formula  symmetry  case  method  calculated smallest direct gap [eV]  experiment
zinc-blende CdTe  F-43m  -0.5% uniaxial strain along [111]  r2SCAN  1.141  unstrained CdTe (F-43m): band gap 1.45 eV (bulk)
Al2GeTe  I-42d  -  HSE06  1.631  -